At the PBEsol at r2SCAN's lattice level, P on Si's site next to Ti on Hf's site in HfSiO4 (I41/amd) (charge +1, C2v symmetry, local vibrational mode: the only one) (remark: its lab check passed, but had no case like this; may lie within the host's longitudinal optical band) shows a harmonic vibrational wavenumber of 1111 cm⁻¹.